Simulation summary

clean Rh(111), ordered monolayer of the phosphonic acid C8H19O3P (R-PO(OH)2 → RPO3* + H2, R = octyl), surface density 3.22 molecules per nm², 1 in each cell
functional: BEEF-vdW on rev-vdW-DF2 geometries
remark: not checked against measurements
grafting energy per molecule from the vapour onto the ungrafted surface (favourable when negative): -0.89 eV
work function of the surface without the monolayer: 5.37 eV